DFT results

ωB97M-V//ωB97X-D3(BJ) run on unimolecular decomposition SiH3(SH)⁻ → H + SiH2(SH)⁻ in vacuum (remark: not checked against measurements; the ion is at best metastable) finished: dissociation energy at 0 K = 1.50 eV
ωB97M-V//ωB97X-D3(BJ) run on gas-phase dissociation HfF4(NHMe2)⁺ (in loosely held pieces) → HfF4 + HNMe2⁺ (remark: not checked against measurements) finished: dissociation energy at 0 K = 0.39 eV
ωB97M-V//ωB97X-D3(BJ) run on gas-phase dissociation SiF3(acac)⁻ → SiF3 + acac⁻, acac: acetylacetonato (remark: not checked against measurements) finished: dissociation energy at 0 K = 3.29 eV
ωB97M-V//ωB97X-D3(BJ) run on gas-phase dissociation SeCl(NEtMe)⁺ → SeCl⁺ + NEtMe (remark: not checked against measurements; the ion is at best metastable) finished: dissociation energy at 0 K = 3.56 eV
ωB97M-V//ωB97X-D3(BJ) run on the gas-phase dissociation TeOF⁺ → TeF + O⁺ (remark: not checked against measurements) finished: dissociation energy at 0 K = 8.08 eV
ωB97M-V//ωB97X-D3(BJ) run on the gas-phase dissociation WO2Et2⁻ → WO2Et⁻ (rearranged) + C2H5 (remark: not checked against measurements) finished: dissociation energy at 0 K = 1.44 eV
ωB97M-V//ωB97X-D3(BJ) run on gas-phase dissociation SiF(OEt)⁺ → Si(OEt)⁺ + F (remark: not checked against measurements) finished: dissociation energy at 0 K = 3.10 eV
ωB97M-V//ωB97X-D3(BJ) run on gas-phase dissociation Ir(C4H6)⁺ → Ir + 1,3-C4H6⁺, ligand: butadiene (remark: not checked against measurements; unsure, as CCSD(T) disagrees; includes a large, rough spin-orbit shift) finished: dissociation energy at 0 K = 4.57 eV
ωB97M-V//ωB97X-D3(BJ) run on bond cleavage in isolated AlS⁻ to give Al + S⁻ (remark: not checked against measurements) finished: dissociation energy at 0 K = 4.70 eV
ωB97M-V//ωB97X-D3(BJ) run on gas-phase dissociation GaMe2(NHtBu)⁺ → GaMe(NHtBu) + CH3⁺ (remark: not checked against measurements) finished: dissociation energy at 0 K = 5.34 eV
ωB97M-V//ωB97X-D3(BJ) run on gas-phase dissociation SiBr(NMe2)3⁺ → SiBr(NMe2)2 + NMe2⁺ (remark: not checked against measurements; a ground state's spin is unsure; the ion is taken intact, though it has a lower isomer) finished: dissociation energy at 0 K = 5.40 eV
ωB97M-V//ωB97X-D3(BJ) run on the gas-phase dissociation SiF(OMe)2⁻ → SiF(OMe) + OCH3⁻ (remark: not checked against measurements) finished: dissociation energy at 0 K = 2.94 eV
ωB97M-V//ωB97X-D3(BJ) run on gas-phase dissociation CH2=CF⁻ → C2HF + H⁻, parent molecule: 1-fluorovinyl radical (remark: not checked against measurements) finished: dissociation energy at 0 K = 2.97 eV
ωB97M-V//ωB97X-D3(BJ) run on the gas-phase dissociation TeOBr⁻ → TeBr⁻ + O (remark: not checked against measurements; a ground state's spin is unsure) finished: dissociation energy at 0 K = 3.35 eV
ωB97M-V//ωB97X-D3(BJ) run on gas-phase dissociation Ta(OMe)2⁺ → Ta(OMe) + OCH3⁺ (rearranged) (remark: not checked against measurements; a ground state's spin is unsure) finished: dissociation energy at 0 K = 5.89 eV
ωB97M-V//ωB97X-D3(BJ) run on SrCl + Cl⁺ dissociation channel of isolated SrCl2⁺ (remark: not checked against measurements) finished: dissociation energy at 0 K = 8.66 eV
ωB97M-V//ωB97X-D3(BJ) run on gas-phase fragmentation [RhH(CO)2]⁺ → [RhH(CO)]⁺ + CO (remark: not checked against measurements) finished: dissociation energy at 0 K = 1.64 eV
ωB97M-V//ωB97X-D3(BJ) run on gas-phase dissociation TiCp(NMe2)3⁻ → TiCp(NMe2)2 + NMe2⁻ (remark: not checked against measurements) finished: dissociation energy at 0 K = 2.91 eV
ωB97M-V//ωB97X-D3(BJ) run on gas-phase dissociation WCl5(OEt)⁻ → WCl5 + OEt⁻ (remark: not checked against measurements; far from the other functionals) finished: dissociation energy at 0 K = 5.03 eV
ωB97M-V//ωB97X-D3(BJ) run on gas-phase fragmentation [WCl5(C2H4)]⁺ → [WCl5]⁺ + C2H4 (remark: not checked against measurements; far from the other functionals) finished: dissociation energy at 0 K = 0.57 eV
ωB97M-V//ωB97X-D3(BJ) run on gas-phase dissociation BH3(PMe3)⁺ → BH3 + PMe3⁺ (remark: not checked against measurements) finished: dissociation energy at 0 K = 0.70 eV
ωB97M-V//ωB97X-D3(BJ) run on gas-phase dissociation LaEtCl2⁺ → LaCl2⁺ + C2H5 (remark: not checked against measurements) finished: dissociation energy at 0 K = 1.05 eV
ωB97M-V//ωB97X-D3(BJ) run on the gas-phase dissociation BClI2⁺ (rearranged) → BI2 + Cl⁺ (remark: not checked against measurements) finished: dissociation energy at 0 K = 8.67 eV
ωB97M-V//ωB97X-D3(BJ) run on gas-phase dissociation MoCl3(NEt2)⁻ → MoCl3⁻ + NEt2 (remark: not checked against measurements) finished: dissociation energy at 0 K = 2.55 eV